Computed values

Task: estimate the PBEsol ΔSCF on r²SCAN+rVV10 geometries result for a C atom (bonded to 3 H and Hf) of intact adsorbed Hf(MeCp)2Me(OMe) on dried non-crystalline SiO2 with strained, surface-exposed Si and free OH at an areal density of 1.4 nm⁻² (surface coverage 0.69 nm⁻²) (remark: its lab check passed, but had no case like this; one small patch, and a learned potential made the glass; the surface is metastable, as it has a lower form).
Answer: carbon 1s ionisation energy referred to the adsorbate-free surface's vacuum level after calibration against a single measured line 288.28 eV